Calculated properties

V_O near the interface of an amorphous Al2O3 layer on bixbyite In2O3(001), 1.9 Å into the amorphous Al2O3 from interface 1, at a site bonded to 3 Al; HISS (remark: one site in one model; one charge is only metastable; includes a wider rearrangement of the stack; not converged with the cell's size; a lower structure may be missing; the same calculation in HSE06 missed its lab check); thermodynamic charge transition level ε(+2/0) above the valence-band maximum of bixbyite In2O3: 5.11 eV